Computed values

[HSE] cubic lanthanum(III) oxide (space group Ia3̄), sulfur atom occupying an oxygen lattice site (S_{O}): dNN(S–La) at q = -1 = 2.66 angstrom, off-center displacement of S (charge state -1) = 0.48 angstrom